Computed values

At the r²SCAN level, Hg2Zn5S7 [R3m] shows a bulk modulus B_0 of 71 GPa.
According to SevenNet-0 (machine-learned potential), La₂OsCuSi₄ [Amm2] has a bulk modulus B_0 of 102 GPa.